compound  space group  system  functional  remark  result  measured
Sc3Te4  Cmmm  neutral Te vacancy (4-fold site), 28-atom cell  r2SCAN  -  N(E) within ~0.4 eV of EF 0.538 states/eV per atom  -
Pd6VSb  P4/mmm, tetragonal  neutral missing Pd atom (Va_{Pd}) (next to 8 Pd and 4 Sb), 32 atoms per supercell  PBEsol+DMFT  -  largest persistent d-electron local moment in the paramagnet 2.010 Bohr magnetons; largest instantaneous d-shell moment m_inst 2.587 Bohr magnetons  -
Al7NiRu6  R-3, rhombohedral  substitutional Hg impurity at the Al site (Hg_{Al}) (next to 2 Ni and 6 Ru), 1 out of 14  r2SCAN  -  N(E) within ~0.4 eV of EF 0.633 states/eV per atom  -
AgCaGe2  -  slab model of the (010) surface, roughly 8 angstroms thick, using the ordered phase's crystallographic axes  HISS  -  calculated electronic band gap 0.0 eV  -
Ag2NiCo2Rh  P1, triclinic  -  PBEsol  -  average bond length from Ni to its 12 closest atoms 2.610 Å  -
tripotassium hydrogen diselenate  C2/m, monoclinic  -  vdW-DF-cx  -  orientationally averaged effective hole mass (harmonic average) 2.717 m_e  -
(010)-oriented CdCa2Sb2 surface  Pnma, orthorhombic  6.9 Å thick film  HSE06  -  calculated direct gap Eg,dir 0.690 eV  -
AlRuCrHf  F-43m, cubic  substitutional Mo impurity at the Cr site (Mo_{Cr}), 1 out of 8  PBEsol  doubtful: the moment doesn't fit the electron count, so bands are partly filled on this k-mesh  cell spin magnetic moment 23.55 Bohr magnetons; highest spin moment of any atom 2.617 Bohr magnetons  -
gallium sesquiselenide  C2/m, monoclinic  -  r2SCAN+D3(BJ)  -  calculated direct gap Eg,dir 1.643 eV  Ga2Se3 (α, sphalerite, F-43m): smallest direct gap 2.1 eV
Sb4STe5  Cm, monoclinic  2D sheet, layer count 3  r2SCAN+D4  doubtful  valence band maximum below the vacuum level 4.4 eV  -
RuLaBa2S2O4  I4/mmm, tetragonal  -  r2SCAN  not the ground state  volumetric mass density 5.461 g/cc; mean NN distance 2.314 Å; lattice constant a 6.155 Å; lattice parameter c 10.32 Å; mean nearest-neighbour distance of O 1.959 Å; mean nearest-neighbour distance of S 2.393 Å  -
MoTaS2Se2  Pmc21, orthorhombic  2D sheet, layer count 1  SG4  doubtful  electron work function 5.6 eV  -
MnSc2S4  C2/m, monoclinic  substitutional As impurity at the S site (As_{S}) (4-fold site), 1 out of 16  LDA  doubtful: it includes the strain energy of another functional's geometry  substitution energy E_sub 2.7 eV  -
AuNbZr2  P4/mmm, tetragonal  -  HSE03  -  calculated electronic band gap 0.0 eV  -
Mn6BSi2  P-62m  -  MACE-MPA-0 (machine-learned potential)  -  bulk modulus B0 141 GPa  -
(110)-oriented Co2NbMg surface  P4/mmm, tetragonal  8.6 Å thick film  r2SCAN  doubtful: it includes the strain energy of another functional's geometry  surface energy σ 2.1 J/m2  -
AlYSi2  P-3m1, trigonal  neutral missing Si atom (v_{Si}) (3-fold site), 32 atoms per supercell  WC  doubtful  N(E) within ~0.4 eV of EF 0.262 states/eV per atom  -
PbS2  Pnnm  (010) surface, 10.5 Å film  WC  doubtful: it includes the strain energy of another functional's geometry  surface energy σ 0.2 J/m2  -
SnAg5Mg4  P4/mmm, tetragonal  -  MVS  -  N(E) within ~0.2 eV of EF 0.273 states/eV per atom  -
rhombohedral perovskite lanthanum gallium oxide  -  substitutional Te impurity at the Ga site (Te_{Ga}), 1 out of 6  Hartree-Fock  -  cell spin magnetic moment 1 Bohr magnetons; highest spin moment of any atom 0.621 Bohr magnetons  -
(100)-oriented CuIr2Ta surface  I4/mmm, tetragonal  4.0 Å thick film  r2SCAN  -  N(E) within ~0.2 eV of EF 0.803 states/eV per atom  -
(110)-oriented Cd2SSe surface  I-42d, tetragonal  6.3 Å thick film  HSE06  -  calculated direct gap Eg,dir 2.499 eV  -
monoclinic V6C5  C2/m, monoclinic  neutral missing C atom (Va_{C}) (site 3 of 3), C-rich limit, 33-atom supercell  HSE06  doubtful: it includes the strain energy of another functional's geometry  defect formation enthalpy ΔHf 1.7 eV  -
CaSrTe4  P4/nbm, tetragonal  -  HSE06  -  ΔEf -1.2 eV/atom  -
Zn6Ir2Mg  R-3m, rhombohedral  -  PET-OMat-S (machine-learned potential)  -  min. optical phonon freq. at Γ (imag. as negative) 12.67 cm^-1  -
GaFe5P  P4/mmm, tetragonal  neutral antisite Fe on the P sublattice (Fe_{P}), 28-atom simulation cell, with respect to the elemental phases  PBEsol  -  defect formation enthalpy ΔHf 3.2 eV  -
Heusler Co2FeGe  Fm-3m, cubic  substitutional Ti impurity at the Ge site (Ti_{Ge}), 1 out of 8  PBEsol  -  cell spin magnetic moment 41.88 Bohr magnetons; highest spin moment of any atom 2.811 Bohr magnetons  -
(100)-oriented CaBa2B2S6 surface  C2/m, monoclinic  9.9 Å thick film  MS2  -  valence band maximum below the vacuum level 4.5 eV  -
Mn2SeSO8  Amm2, orthorhombic  -  PBEsol0  -  highest spin moment of any atom 4.603 Bohr magnetons  -
Sc3RuGa2Al3  P-62m  (10-10) surface, 22.9 Å film  HSEsol  -  calculated electronic band gap 0.0 eV  -
RhCa3Sr  P-1, triclinic  neutral missing Rh atom (v_{Rh}), 30-atom simulation cell, with respect to the elemental phases  HSE06  doubtful: it includes the strain energy of another functional's geometry  defect formation enthalpy ΔHf 1.6 eV  -
IrMgP  Pnma, orthorhombic  substitutional Zn impurity at the Mg site (Zn_{Mg}), 1 out of 8  vdW-DF-cx  doubtful: it includes the strain energy of another functional's geometry  substitution energy E_sub 1.3 eV  -